{"formula": "PtAuZn2Ge2", "sg": "R3m", "case": "Si substituting for Ge (next to 1 Au, 3 Pt and 6 Zn), 1 in 8", "xc": "PBEsol", "substitution energy E_sub [eV]": -0.1}
{"formula": "tetragonal LiTiO2 (110) surface", "sg": "P4/mmm", "case": "film thickness 6.3 Å", "xc": "PBE", "E_surf [J m-2]": 0.7}
{"formula": "hexagonal HfWN2", "sg": "P-6m2", "xc": "revPBE", "DOS within ~0.2 eV of E_F [states/eV per atom]": 0.163, "mean carrier speed at the Fermi energy [10⁵ m/s]": 2.637}
{"formula": "MnP-type PtSi (010) surface", "case": "film thickness 3.6 Å", "xc": "RPBE", "remark": "doubtful: it includes the strain energy of another functional's geometry", "E_surf [J m-2]": 1.0}